DFT results

- HfO2, Ar migration by the interstitial mechanism, monoclinic, charge 0: RPA+ on HSE06's orbitals (remark: this method missed its lab check) E_mig (within the (1 0 0) plane) 2.70 eV
- SiC in #216, interstitial molybdenum (Mo(i)) diffusion, 3C, +1 charge state, unpaired electrons: 1: HSE06 migration barrier for 3D diffusion 2.05 eV
- MgGa2SnN4 in I-42m, N migration by the vacancy mechanism, charge: -3, path: the easiest: r2SCAN on a learned potential's paths E_mig 1.23 eV
- GaP, interstitial tantalum (Ta(i)) diffusion, zinc-blende, neutral, unpaired electrons: 1: RPA+ on r2SCAN's orbitals (remark: The search reached its limit of time before it had tried every likely hop, so a lower path is likelier than usual; If the spin changes on the way, to 3 unpaired electrons, the barrier in r2SCAN could be as low as 1.66 eV; If the spin changes on the way, to 3 unpaired electrons, the barrier in HSE06 could be as low as 1.70 eV) activation energy for 3D migration 2.27 eV
- Ge, interstitial calcium (Ca(i)) diffusion, diamond-cubic, +2 charge state: RPA+ on r2SCAN's orbitals activation energy for 3D migration 1.44 eV
- MgO in Fm-3m, Cu migration by the vacancy mechanism, rock-salt, on Mg's site, paired with a vacancy of Mg, charge -2, unpaired electrons: 1: HSE06 (remark: The lowest form has the vacancy as far from the guest as the definition allows, so they may repel, and be kept together only by the definition) migration barrier for 3D diffusion 2.03 eV, highest transition-state energy among solute hops 1.11 eV
- In2O3, interstitial calcium (Ca(i)) diffusion, bixbyite, +2 charge state: RPA+ on HSE06's orbitals (remark: this method missed its lab check) activation energy for 3D migration 1.45 eV
- Ti in #194, vacancy-mediated tungsten diffusion on the titanium sublattice, hcp: r2SCAN E_mig within the (0 0 1) plane 0.62 eV, highest transition-state energy among solute hops 0.62 eV, upper bound on the 3D migration barrier 0.66 eV, Ea for diffusion 2.81 eV, monovacancy formation energy 2.34 eV, Eb (solute–vacancy, positive = attractive) 0.16 eV [experiment: Ti (β, Im-3m): activation energy of diffusion 1.9037 eV (for W, below about 1200 C, radioactive tracer)]
- ZnS, La migration by the interstitial mechanism, zinc-blende, charge +3: r2SCAN (remark: this method missed its lab check) activation energy for 3D migration 0.90 eV
- Al2Ge2O7 in #15, migration of the aluminum vacancy, ion charge: 3, path: the easiest: r2SCAN on a learned potential's paths E_mig 1.77 eV
- Y2O3, vacancy-mediated fluorine diffusion on the oxygen sublattice, bixbyite, +3 charge state: RPA+ on r2SCAN's orbitals (remark: The guest and the vacancy have formal charges of one sign, so they may repel, and be kept together only by the definition; this method missed its lab check) activation energy for 3D migration 1.19 eV
- Heusler Ru2MnGa in Fm-3m, Ru migration by the interstitial mechanism, path: the easiest: r2SCAN on a learned potential's paths E_mig 0.58 eV
- MgZnO2 in Pmc21, Mg migration by the vacancy mechanism, charge: 2, path: the easiest: HSE06 on a learned potential's paths E_mig 1.24 eV
- ordered Si0.5Ge0.5, interstitial phosphorus (P(i)) diffusion, ordered zinc-blende, -1 charge state: CCSD(T) embedded in RPA+ (remark: The region's orbitals weren't clearly set apart from the rest in both structures, so the two regions may not be alike; The program warned of embedding_orbital_count_uncertain) activation energy for 3D migration 0.62 eV
- ordered GeSe0.25S0.75 in #2, migration of the germanium vacancy, ion charge: 2, path: the easiest: r2SCAN+rVV10 on a learned potential's paths E_mig 0.77 eV
- ZnO, interstitial titanium (Ti(i)) diffusion, wurtzite, +4 charge state: RPA+ on r2SCAN's orbitals (remark: In r2SCAN a form with the displaced host atom further from the guest, or the host further rearranged, lies up to 0.5 eV below the lowest compact form; this method missed its lab check) E_mig (within the (0 0 1) plane) 1.46 eV